Calculated properties

| crystal | system | method | remark | result |
|---|---|---|---|---|
| water-induced Si–O bond scission in aqueous Si(OH)3-OSi(OH)3 (a molecular model of SiO2) | associative route in pure H₂O, 4 explicit waters in addition to the reactants | PBE0-D3(BJ)/SMD//B3LYP-D4 | this method missed its lab check; the change with temperature is unreliable | log10 of the per-bond transition state theory rate in s⁻¹ at 80 °C in pure H2O 0.1; log10 of the per-bond transition state theory rate in s⁻¹ at 160 °C in pure H2O 0.2 |
| gas-phase dissociation FeCpEt(CO) → FeEt(CO) + Cp | - | ωB97M-V//ωB97X-D3(BJ) | not checked against measurements; a ground state's spin is unsure | bond dissociation energy (BDE) at 0 K 3.13 eV |
| c-silicon | substitutional Br (Br(Si)), 1×10²⁰ cm⁻³ of defects in the +1 charge state, neglecting phonon-carrier scattering | HSE06 (partly with r2SCAN force constants) + T-matrix and Boltzmann transport | the same calculation in r2SCAN missed its lab check on dopants that give free carriers; rough, as its electronic state depends on the k-points | average inverse relaxation time for phonon-defect scattering at 1 THz (force-constant change ΔK only) 0.46 ns⁻¹; average inverse relaxation time for phonon-defect scattering at 1.5 THz (force-constant change ΔK only) 2.5 ns⁻¹; average inverse relaxation time for phonon-defect scattering at 2 THz (force-constant change ΔK only) 9.1 ns⁻¹; average inverse relaxation time for phonon-defect scattering at 3 THz (force-constant change ΔK only) 130 ns⁻¹; average inverse relaxation time for phonon-defect scattering at 4 THz (force-constant change ΔK only) 190 ns⁻¹; average inverse relaxation time for phonon-defect scattering at 6 THz (force-constant change ΔK only) 110 ns⁻¹ |
| the gas-phase ion-pair formation e⁻ + WFCl5 → WFCl4⁺ + Cl⁻ + e⁻ | - | B2GP-PLYP-D3(BJ)//ωB97X-D3(BJ) | not checked against measurements | reaction threshold energy from thermochemistry at 0 K 7.35 eV |
| α-cristobalite SiO2(101) with 4.9 single silanols per nm², after replacing 3.7 OH per nm² by F | reaction OH(surface) + HF(g) → F(surface) + H2O(g), 1.63 nm² cell | rev-vdW-DF2//r2SCAN+rVV10 | not checked against measurements | mean energy of reaction for building up this coverage from zero -0.31 eV; mean energy change of the reaction on going from 2.5 nm⁻² to this coverage -0.30 eV |
| TiO2 in the rutile structure with Ti partially replaced by Ga and Ta (4 and 4, respectively, in 8 formula units) | space group P-421m, lowest-energy configuration sampled, fully relaxed at zero pressure | r2SCAN+rVV10 | not checked against measurements | computed electronic band gap 2.9 eV |
| gaseous GaMe2(SiH3) | name: dimethyl(silyl)gallium | ωB97M-V//ωB97X-D3(BJ) | - | positive-ion energy change on relaxing from the neutral's geometry -0.88 eV |
| fluorinated α-Al2O3(0001) with 15.3×10¹⁴ F/cm² | ligand transfer F* + HCl → Cl* + HF, which hands Cl to a top Al atom (originally bonded to 3 O and 3 F), A = 1.37 nm² per surface cell | transition-state theory on ωB97M-V//r2SCAN+rVV10 | r2SCAN+rVV10 missed its lab check on barriers; a lower path may exist | log10 of the reaction rate per free site (s⁻¹) from the gas at 1 Torr and 150 °C -36.8; log10 of the reaction rate per free site (s⁻¹) from the gas at 1 Torr and 250 °C -29.2; log10 of the reaction rate per free site (s⁻¹) from the gas at 1 Torr and 350 °C -24.1; log10 k (k in s⁻¹) at 150 °C, starting from the adsorbed state -29.4 |